Calculated properties

According to r2SCAN+rVV10, the (010) surface of Mg2HfSn2Se8 (P21) has a surface energy per unit area of 0.39 J/m².

At the r²SCAN level, SmPtSb (F-43m) shows a bulk elastic modulus of 104 GPa.

At the r2SCAN+U level, Co1 Ge1 O6 Sr2 (I4/mmm, no. 139) (remark: the magnetic order is undecided) shows a maximum local magnetic moment of 2.53 μ_B, a saturation magnetization of 0.31 T, a magnitude of the spin polarisation of the Fermi-level density of states of 59 % and an energy of the lowest non-ferromagnetic order relative to the ferromagnetic state of 0.0 meV per magnetic atom.

According to r²SCAN, a neutral N vacancy in MnTiN2 (P-3m1) (N-rich) has a defect formation energy of 0.84 eV.

According to r²SCAN, Ga1 La2 N2 (P2₁/m, no. 11) has a volume of 18.4 Å³ per atom.

According to r²SCAN, F4 O1 Zn5 (I4₁/amd, no. 141) has a volume of 18.9 Å³ per atom.

According to r²SCAN, Co7 Pt1 (Fm3̄m, no. 225) has a density of 10.90 g cm⁻³, a formation energy ΔE_cp relative to the most competing phases of 49 meV atom⁻¹, an atomisation energy per atom of 4.85 eV per atom and a DOS at the Fermi level of 0.81 per eV per atom.

At the band alignment in G0W0 (on r2SCAN's bands) level, the ordered SnSe₁.₅S₀.₅(001) surface (Pmmn, no. 59) (remark: about 0.4 eV more on a face of like energy) shows an E_vac − E_VBM (G0W0, lowest-energy surface) of 6.43 eV and a G0W0 electron affinity of 5.01 eV.

At the r2SCAN+rVV10 level, Bi13Te12Se4Cl8 (R-3m) shows a net magnetic moment μ of 0.00 μ_B/atom.

At the r²SCAN level, the ordered Hf₀.₇₅Ti₀.₂₅C(100) surface (Pm3̄m, no. 221) shows a surface energy per unit area of 1.80 J/m².

At the r2SCAN+rVV10 level, Cl48 Eu1 Pb7 Th8 (P3̄, no. 147) (remark: the magnetic order is undecided) shows a net magnetic moment μ of 0.11 μ_B/atom.

According to r2SCAN+D4, the Se1 Ta2(001) surface (P4/nmm, no. 129) has a surface energy per unit area of 0.20 J/m².